Calculated properties

PBE+D3(BJ) predicts that a Si dopant on a N site (Si$_{\mathrm{N}}$) (next to 4 Ga) in trigonal Ga$_2$AlN$_2$As (P3m1, trigonal) (1 in 8) (remark: doubtful: it includes the strain energy of another functional's geometry) has a ΔE$_{sub}$ of 1.72 eV.
PET-OMat-S (machine-learned potential) predicts that a Se dopant on a Sb site (Se$_{\mathrm{Sb}}$) in trigonal SrZn$_2$Sb$_2$ (P-3m1, trigonal) (1 in 12) has a ΔE$_{sub}$ of -0.83 eV.
rev-vdW-DF2 gives a Rb dopant on a Cs site (Rb$_{\mathrm{Cs}}$) in NaCl-type cesium fluoride (1 in 16) (remark: doubtful: it includes the strain energy of another functional's geometry) a ΔE$_{sub}$ of 0.03 eV.
DFT (PBE) predicts that a vanadium dopant on a Ti site in cubic ordered Hf$_{0.75}$Ti$_{0.25}$N (Pm-3m, cubic) (1 in 4) (remark: doubtful: it includes the strain energy of another functional's geometry) has a ΔE$_{sub}$ of 1.69 eV.
PBE+D3(BJ) gives a C dopant on a N site (C$_{\mathrm{N}}$) (site 4 of 4) in trigonal ordered Al$_{0.25}$Ga$_{0.75}$N (P3m1, trigonal) (1 in 16) (remark: doubtful: it includes the strain energy of another functional's geometry) a ΔE$_{sub}$ of 3.48 eV.
DFT-LDA predicts that a Sn dopant on an Al site (Sn$_{\mathrm{Al}}$) (site 1 of 5) in monoclinic Ga$_2$Al$_5$As$_5$Sb$_2$ (Cm, monoclinic) (1 in 15) (remark: doubtful: it includes the strain energy of another functional's geometry) has a ΔE$_{sub}$ of 1.38 eV.
PET-OMat-S (machine-learned potential) gives a Si dopant on an Al site (Si$_{\mathrm{Al}}$) in rhombohedral InAlO$_3$ (R3c, rhombohedral) (1 in 8) a ΔE$_{sub}$ of 2.15 eV.
DFT (r2SCAN) gives Sb substituting for S in S (P3221) (1 in 27) (remark: doubtful: it includes the strain energy of another functional's geometry) a ΔE$_{sub}$ of 0.36 eV.
PET-MAD-S 1.6 (machine-learned potential) predicts that Al substituting for Si (site 4 of 4) in SiSn (P1) (1 in 16) has a ΔE$_{sub}$ of -0.12 eV.
AM05 gives a Sb dopant on a Ge site (Sb$_{\mathrm{Ge}}$) (site 1 of 2) in monoclinic ordered GeS$_{0.5}$Te$_{0.5}$ (Cm, monoclinic) (1 in 18) (remark: doubtful: it includes the strain energy of another functional's geometry) a ΔE$_{sub}$ of 0.58 eV.
PET-OMat-S (machine-learned potential) predicts that a Fe dopant on a Mg site (Fe$_{\mathrm{Mg}}$) in rhombohedral magnesium indium selenide (R-3m, rhombohedral) (1 in 4) (remark: doubtful: it includes the strain energy of another functional's geometry) has a ΔE$_{sub}$ of 2.76 eV.
DFT-LDA predicts that a Bi dopant on a Sn site (Bi$_{\mathrm{Sn}}$) in trigonal ordered Sn$_{0.2}$Si$_{0.8}$C (P3m1, trigonal) (1 in 4) (remark: doubtful) has a ΔE$_{sub}$ of 3.49 eV.
DFT (PBEsol) gives a Mg dopant on an In site (Mg$_{\mathrm{In}}$) in orthorhombic InGa$_2$N$_3$ (Cmc2$_1$, orthorhombic) (1 in 4) a ΔE$_{sub}$ of -0.28 eV.
DFT (PBE) gives W substituting for Nb (site 1 of 2) in TaNbSi4 (P2) (1 in 6) (remark: doubtful: it includes the strain energy of another functional's geometry) a ΔE$_{sub}$ of 0.84 eV.
DFT (PBE) predicts that a Mn dopant on a Li site (Mn$_{\mathrm{Li}}$) in tetragonal lithium hydroxide (P4/nmm, tetragonal) (under -1% of biaxial strain in the (001) plane, 1 in 8) (remark: doubtful: it includes the strain energy of another functional's geometry) has a ΔE$_{sub}$ of 3.83 eV.
r²SCAN+rVV10 gives an Al dopant on a Sn site (Al$_{\mathrm{Sn}}$) (site 3 of 3) in rhombohedral ordered Sn$_{0.25}$Si$_{0.75}$ (R3, rhombohedral) (1 in 6) (remark: doubtful: it includes the strain energy of another functional's geometry) a ΔE$_{sub}$ of 0.26 eV.
DFT (PBE) predicts that a Zn dopant on a Ga site (Zn$_{\mathrm{Ga}}$) in rhombohedral Co$_3$GaSnS$_2$ (R-3m, rhombohedral) (1 in 4) (remark: doubtful: it includes the strain energy of another functional's geometry) has a ΔE$_{sub}$ of 0.40 eV.
DFT (PBE) predicts that a Ti dopant on a Sc site (Ti$_{\mathrm{Sc}}$) (site 2 of 2) in tetragonal ordered Sc$_{0.75}$Al$_{0.25}$N (I4/mmm, tetragonal) (1 in 12) has a ΔE$_{sub}$ of 0.44 eV.
DFT (PBE) gives a Cd dopant on a Cu site (Cd$_{\mathrm{Cu}}$) in orthorhombic MgCuP (Pnma, orthorhombic) (1 in 8) a ΔE$_{sub}$ of 1.70 eV.
DFT (r2SCAN) predicts that a Bi dopant on a Se site (Bi$_{\mathrm{Se}}$) in trigonal CdBeSeTe (P3m1, trigonal) (1 in 9) (remark: doubtful: it includes the strain energy of another functional's geometry) has a ΔE$_{sub}$ of 3.18 eV.
DFT (r2SCAN) gives a Ta dopant on a W site (Ta$_{\mathrm{W}}$) in orthorhombic ordered W$_{0.25}$Mo$_{0.75}$C (Imm2, orthorhombic) (1 in 4) (remark: doubtful: it includes the strain energy of another functional's geometry) a ΔE$_{sub}$ of -0.26 eV.
DFT (PBEsol) predicts that Hf substituting for Ti (site 3 of 3) in VTi3Si4 (Pmmm) (1 in 12) has a ΔE$_{sub}$ of 0.39 eV.
DFT (PBE) predicts that a Sb dopant on a Mg site (Sb$_{\mathrm{Mg}}$) (site 2 of 2) in rhombohedral ordered Mg$_{0.8}$Zn$_{0.2}$O (R-3m, rhombohedral) (1 in 16) (remark: doubtful: it includes the strain energy of another functional's geometry) has a ΔE$_{sub}$ of 7.87 eV.
SevenNet-0 (machine-learned potential) predicts that an Y dopant on a Zr site (Y$_{\mathrm{Zr}}$) in monoclinic zirconium dioxide (1 in 8) has a ΔE$_{sub}$ of 1.84 eV.